DFT results

amorphous In-Zn oxide (In:Zn = 2:1), H on metal at an O vacancy holding one H (charge +1) / r2SCAN (remark: such values missed their lab check, which had only other elements; a learned potential made the glass; some sites include a lasting rearrangement of the glass) / size of the quadrupole coupling C_Q of ²H (mean over 6 sites): 0.060 MHz / size of the quadrupole coupling C_Q of ²H (lowest of 6 sites): 0.048 MHz / size of the quadrupole coupling C_Q of ²H (highest of 6 sites): 0.066 MHz / scatter (1σ) of the size of the quadrupole coupling C_Q of ²H (over 6 sites): 0.007 MHz